First-principles data

zinc-blende GeSi (F-43m), interstitial Mg by DFT-r2SCAN => Mg–Si nearest-neighbour bond length for charge +2 2.52 Å